Simulation summary

Within r2SCAN+U, the (001) BaYCuFeO5 surface [P4/nmm] is found to have a surface energy σ of 1.09 J/m2.
Within DFT (r2SCAN), the (0001) V2Cr2GaAl surface [P3m1] is found to have a surface energy σ of 2.06 J/m2.
Within DFT-PBEsol, the (01-12) TiMnRu2Si2 surface [P-3m1] (spin-unpolarized) is found to have a surface energy σ of 2.44 J/m2.
Within DFT (r2SCAN), the (110) Mn8Ge surface [I4/mmm] is found to have a surface energy σ of 1.63 J/m2.
Within DFT (r2SCAN), the (114) Mn3Fe surface [Immm] is found to have a surface energy σ of 2.17 J/m2.
the (010) Ag2Co(SO4)F3 surface [P1] was studied in DFT (r2SCAN) (remark: perhaps lowered by a distortion), where its surface energy σ equals 0.32 J/m2.
the (211) MnFe2 surface [Fd-3m] was studied in DFT (r2SCAN), where its surface energy σ equals 2.13 J/m2.
The (001) surface of VPo2 [C2/m] was studied in r2SCAN+rVV10, where its surface energy σ equals 0.20 J/m2.
Within DFT (r2SCAN), the (601) V4Rh surface [C2/m] is found to have a surface energy σ of 3.03 J/m2.
Within DFT (r2SCAN), the (114) surface of Re2TcO7 [I-4m2] is found to have a surface energy σ of 0.99 J/m2.
The (1-10) surface of Li3BP2O8 [P-1] was studied in DFT (r2SCAN), where its surface energy σ equals 0.57 J/m2.
Within DFT (r2SCAN), the (010) MnFe6Si surface [Cmmm] is found to have a surface energy σ of 2.45 J/m2.
the (100) Fr3RbPt2BiSb3 surface [Pm] was studied in r2SCAN+rVV10, where its surface energy σ equals 0.26 J/m2.
Within r2SCAN+rVV10, the (01-14) LiZn2ScS4 surface [P-3m1] is found to have a surface energy σ of 0.72 J/m2.
the (100) Cs8CrO5(N3)3F surface [P1] (spin-unpolarized) was studied in r2SCAN+rVV10 (remark: perhaps lowered by a distortion), where its surface energy σ equals 0.27 J/m2.
the (310) Co2Be surface [I4/mcm] was studied in DFT-PBEsol, where its surface energy σ equals 2.97 J/m2.